DFT results

Q: What does the study of a defect (r2SCAN+rVV10, against HSE06's band edges) give for the Fe_{i} defect in ordered Bi2Te1.5Se1.5 (R3m)?
A: The E_form (mid-gap Fermi level, growth conditions favoring the defect) is 0.58 eV and the formation energy of the interstitial with the Fermi level at midgap, referenced to the pure element is 0.55 eV.

Q: What does the study of a defect (r2SCAN, against HSE06's band edges) give for the Li_{Zn} defect in chalcopyrite zinc tin phosphide (I-42d)?
A: The E_form (mid-gap Fermi level, growth conditions favoring the defect) is 0.43 eV.

Q: What does the study of a defect (r2SCAN, against HSE06's band edges) give for the Cu_{i} defect in dolomite-type SrSn(BO3)2 (R-3)?
A: The E_form (mid-gap Fermi level, growth conditions favoring the defect) is 2.26 eV and the formation energy of the interstitial with the Fermi level at midgap, referenced to the pure element is 2.26 eV.

Task: estimate the the study of a defect (r2SCAN+rVV10, against HSE06's band edges) result for Pd on Ge's site in MgGeSb2 (I-42d).
Answer: E_form (mid-gap Fermi level, growth conditions favoring the defect) 2.01 eV

Q: What does the study of a defect (r2SCAN+rVV10, against HSE06's band edges) give for the H_{i} defect in LaBiOS2 (P4/nmm)?
A: The E_form (mid-gap Fermi level, growth conditions favoring the defect) is -0.01 eV.

Q: What does the study of a defect (r2SCAN, against HSE06's band edges) give for the Sb_{Ti} defect in tausonite (strontium titanate)?
A: The E_form (mid-gap Fermi level, growth conditions favoring the defect) is -0.96 eV.

Q: What does the study of a defect (r2SCAN, against HSE06's band edges) give for the Ni_{i} defect in Cu2HgSnSe2S2 (C2)?
A: The E_form (mid-gap Fermi level, growth conditions favoring the defect) is 1.09 eV and the formation energy of the interstitial with the Fermi level at midgap, referenced to the pure element is 0.82 eV.

Task: estimate the the study of a defect (r2SCAN+rVV10, against HSE06's band edges) result for the P_{i} defect in Cs2In2Sb3 (P21/c).
Answer: E_form (mid-gap Fermi level, growth conditions favoring the defect) 1.21 eV and formation energy of the interstitial with the Fermi level at midgap, referenced to the pure element 0.98 eV

Q: What does the study of a defect (r2SCAN, against HSE06's band edges) give for the Co_{Bi} defect in Aurivillius-phase strontium bismuth tantalate (Cmc21)?
A: The E_form (mid-gap Fermi level, growth conditions favoring the defect) is 2.09 eV.

Task: estimate the the study of a defect (r2SCAN, against HSE06's band edges) result for the As_{S} defect in ordered Mg0.25Zn0.75S (P-43m).
Answer: E_form (mid-gap Fermi level, growth conditions favoring the defect) 1.15 eV

Task: estimate the the study of a defect (r2SCAN, against HSE06's band edges) result for the Zn_{i} defect in α-strontium germanate.
Answer: E_form (mid-gap Fermi level, growth conditions favoring the defect) 0.11 eV and formation energy of the interstitial with the Fermi level at midgap, referenced to the pure element -0.46 eV

Task: estimate the the study of a defect (r2SCAN, against HSE06's band edges) result for the Ag_{i} defect in Zn3Mo2O9 (P21/m).
Answer: E_form (mid-gap Fermi level, growth conditions favoring the defect) 1.07 eV and Ag_i formation energy (E_F at midgap, elemental Ag reference) 1.07 eV

Q: What does the study of a defect (r2SCAN, against HSE06's band edges) give for V on Cu's site in Cu2ZnSiSe2S2 (C2)?
A: The E_form (mid-gap Fermi level, growth conditions favoring the defect) is 2.22 eV.

Task: estimate the the study of a defect (r2SCAN+rVV10, against HSE06's band edges) result for the H_{i} defect in spinel magnesium indium sulfide.
Answer: E_form (mid-gap Fermi level, growth conditions favoring the defect) 1.12 eV

Task: estimate the the study of a defect (r2SCAN, against HSE06's band edges) result for the Ag_{i} defect in dibarium trisilicate (P21).
Answer: E_form (mid-gap Fermi level, growth conditions favoring the defect) 2.03 eV and formation energy of the interstitial with the Fermi level at midgap, referenced to the pure element 2.03 eV

Q: What does the study of a defect (r2SCAN, against HSE06's band edges) give for the Na_{i} defect in Ca6Si2O (P21/c)?
A: The E_form (mid-gap Fermi level, growth conditions favoring the defect) is 2.39 eV and the formation energy of the interstitial with the Fermi level at midgap, referenced to the pure element is 2.39 eV.

Q: What does the study of a defect (r2SCAN, against HSE06's band edges, with one trapped carrier's self-interaction removed) give for Y on Ti's site in Zr2TiO6 (P42/mnm)?
A: The E_form (mid-gap Fermi level, growth conditions favoring the defect) is 0.71 eV.

Q: What does the study of a defect (r2SCAN+rVV10, against HSE06's band edges) give for interstitial Ga in monoclinic GaTe (C2/m)?
A: The E_form (mid-gap Fermi level, growth conditions favoring the defect) is 1.48 eV and the formation energy of the interstitial with the Fermi level at midgap, referenced to the pure element is 1.48 eV.

Task: estimate the the study of a defect (r2SCAN+rVV10, against HSE06's band edges, with one trapped carrier's self-interaction removed) result for the Sb_{Te} defect in ordered Cd0.5Zn0.5Te (I-42d).
Answer: E_form (mid-gap Fermi level, growth conditions favoring the defect) 0.44 eV

Task: estimate the the study of a defect (r2SCAN, against HSE06's band edges) result for Zn on Al's site in InAlP2 (P-4m2).
Answer: E_form (mid-gap Fermi level, growth conditions favoring the defect) -0.01 eV

Q: What does the study of a defect (r2SCAN, against HSE06's band edges) give for the Fe_{i} defect in LuBiO4 (P4/nbm)?
A: The E_form (mid-gap Fermi level, growth conditions favoring the defect) is -0.34 eV and the formation energy of the interstitial with the Fermi level at midgap, referenced to the pure element is -4.33 eV.

Task: estimate the the study of a defect (r2SCAN, against HSE06's band edges) result for interstitial F in In2WO6 (P212121).
Answer: E_form (mid-gap Fermi level, growth conditions favoring the defect) 2.37 eV and formation energy of the interstitial with the Fermi level at midgap, referenced to the pure element -0.46 eV

Q: What does the study of a defect (r2SCAN, against HSE06's band edges) give for the Co_{Ga} defect in ordered In0.25Ga0.75N (Cm)?
A: The E_form (mid-gap Fermi level, growth conditions favoring the defect) is 1.45 eV.

Task: estimate the the study of a defect (r2SCAN, against HSE06's band edges, with one trapped carrier's self-interaction removed) result for the Mg_{Ga} defect in MgGaAlO4 (P4122).
Answer: E_form (mid-gap Fermi level, growth conditions favoring the defect) 0.39 eV

Task: estimate the the study of a defect (r2SCAN, against HSE06's band edges) result for the Ag_{i} defect in Ga2Al4O9 (P-3c1).
Answer: E_form (mid-gap Fermi level, growth conditions favoring the defect) 7.60 eV and formation energy of the interstitial with the Fermi level at midgap, referenced to the pure element 7.60 eV

Task: estimate the the study of a defect (r2SCAN, against HSE06's band edges) result for the O_{i} defect in Ca6Sn2O (Fm-3m).
Answer: E_form (mid-gap Fermi level, growth conditions favoring the defect) -0.32 eV and formation energy of the interstitial with the Fermi level at midgap, referenced to the pure element -7.06 eV

Q: What does the study of a defect (r2SCAN, against HSE06's band edges) give for the C_{i} defect in Ba2Y2O5 (C2/m)?
A: The E_form (mid-gap Fermi level, growth conditions favoring the defect) is 3.56 eV and the formation energy of the interstitial with the Fermi level at midgap, referenced to the pure element is 3.56 eV.

Task: estimate the the study of a defect (r2SCAN+rVV10, against HSE06's band edges) result for the Sn_{Sb} defect in ordered Sb2Se2.625S0.375 (P-1).
Answer: E_form (mid-gap Fermi level, growth conditions favoring the defect) 0.30 eV

Task: estimate the the study of a defect (r2SCAN, against HSE06's band edges) result for the Mn_{i} defect in InAlO3 (P63/mmc).
Answer: E_form (mid-gap Fermi level, growth conditions favoring the defect) 2.86 eV and formation energy of the interstitial with the Fermi level at midgap, referenced to the pure element 1.93 eV

Task: estimate the the study of a defect (r2SCAN, against HSE06's band edges) result for the Ni_{i} defect in Sm3Cu3Sb4 (I-43d).
Answer: E_form (mid-gap Fermi level, growth conditions favoring the defect) 1.24 eV and formation energy of the interstitial with the Fermi level at midgap, referenced to the pure element 0.92 eV

Q: What does the study of a defect (r2SCAN+rVV10, against HSE06's band edges) give for a vanadium atom occupying a germanium lattice site in germanium diselenide (Fdd2)?
A: The E_form (mid-gap Fermi level, growth conditions favoring the defect) is 0.97 eV and the E_form (lowest-energy defect site, midgap E_F, growth conditions favouring the defect) is 0.97 eV.

Task: estimate the the study of a defect (r2SCAN, against HSE06's band edges) result for the Zr_{As} defect in MgAs2 (I4122).
Answer: E_form (mid-gap Fermi level, growth conditions favoring the defect) 4.23 eV